DFT results

Rh(111) with 1/4 ML of substitutional Si in the topmost layer
functional: r2SCAN+rVV10
remark: the slab's magnetism may be an artefact; the added element's arrangement is assumed
work function Φ: 5.07 eV

process H2O + Zr(OH)3(NH2) → NH3 + Zr(OH)4 in the aqueous phase, 1 M in pure H2O, no dissociation, no explicit solvent waters
functional: DLPNO-CCSD(T)/CBS//B3LYP-D4 plus ωB97M-V/SMD solvation
remark: checked against only a few measurements
change in Gibbs energy on reaction at 25 °C: -44.3 kJ/mol

bare WC(0001), ending in W
functional: r2SCAN ΔSCF on r2SCAN+rVV10 geometries
remark: its lab check passed, but had no case like this; its calibration, in a metal, may not carry over
W 4f7/2 XPS binding energy in the bulk interior, Fermi-level referenced and calibrated to a single measured line: 31.37 eV

gas-phase dissociative electron attachment e⁻ + CoCp → Co + Cp⁻
functional: B2GP-PLYP-D3(BJ)//ωB97X-D3(BJ)
remark: not checked against measurements
thermodynamic energy threshold E_thr at 0 K: 1.15 eV

N on O's site in amorphous In-Ga oxide (In:Ga = 2:1), mean over 5 sites with 2 In + 1 Ga around the replaced O
functional: HSE06
remark: a learned potential made the glass; not checked against measurements, and a related check on crystals missed
(1+/1−) level relative to the valence band maximum: 1.98 eV

the reaction Ta(NH2)F3* → Ta(NH2)F2* + F* on N-terminated ε-TaN(10-11)
functional: r2SCAN+rVV10//rev-vdW-DF2
remark: this method puts whole depositions too far uphill
energy change of the surface reaction, each species adsorbed on its own: -0.52 eV

surface decomposition of Al(CH3)2ClI* to Al(CH3)2Cl* + I* on the Al termination of Al3Ti(110)
functional: RPBE//rev-vdW-DF2
remark: this method puts whole depositions too far uphill; an adsorbate has partly split
energy change of the surface reaction, each species adsorbed on its own: 0.17 eV

electron-induced loss of a singly charged fluorine cation from gas-phase CF2BrCF2Br leaving neutral CF2BrCFBr and 2 free electrons, parent molecule: 1,2-dibromotetrafluoroethane
functional: B2GP-PLYP-D3(BJ)//ωB97X-D3(BJ)
remark: this method's mean absolute error is over its lab check's limit
thermodynamic energy threshold E_thr at 0 K: 22.14 eV

HfPdGa in P-62c, r²SCAN geometry
functional: r2SCAN + spin-orbit coupling + Boltzmann transport with a constant mean free path
remark: the same calculation in r2SCAN missed its lab check; so anisotropic that a polycrystal's value can lie far from the mean
295 K Hall concentration (unsigned, from the mean Hall coefficient): 0.894 ×10²² cm⁻³
Hall mobility per nm of mean free path at 295 K: 1.70 cm²/(V s)

bare Ru(0001) slab, C atom (in C6H18N3Si; bonded to 3 H and N; C-N 1.45 Å) of reacted SiH(NMe2)3 (split into C6H18N3Si (on Ru) and H (on Ru)), adsorbed at a surface density of 0.99 × 10¹⁴ per cm²
functional: r2SCAN ΔSCF on r2SCAN+rVV10 geometries
remark: not checked against measurements; other products may be lower; the hole is probably overscreened in this small cell
C 1s CLS (ref.: C bonded to 3 H and N in SiH(NMe2)3 gas, WF of adsorbate-free surface added): -0.62 eV
final-state (screening) part of the C 1s shift (relative to C bonded to 3 H and N in gaseous SiH(NMe2)3, after adding the adsorbate-free surface's work function): -1.80 eV

amorphous indium-zinc oxide (5:1 In:Zn), O atom (bonded to 3 In and 1 Zn; 2.88 Å from the defect) at interstitial H (charge +1; as a hydroxyl; nearest metals In at 2.4 Å, Zn at 2.5 Å, In at 2.6 Å, Zn at 2.9 Å and In at 3.2 Å)
functional: r2SCAN
remark: not checked against measurements; a learned potential made the glass; without the cell's charged background, about 0.2 eV higher per unit of positive charge; with the core hole its sign may differ
O 1s binding energy shift without final-state effects, relative to the O average in the defect-free film: 0.39 eV
initial-state contribution to the O 1s binding energy shift, referenced to the same atom with no defect present: 0.06 eV

reaction HBr + W(O)2(OH)(OW(O)2(OH)) → W(O)2Br(OH) + W(O)2(OH)2 in aqueous solution, 1 M in pure H2O, no dissociation, no explicit solvent waters
functional: r2SCAN-D4/SMD//B3LYP-D4
remark: checked against only a few measurements
change in Gibbs energy on reaction at 25 °C: -5.3 kJ/mol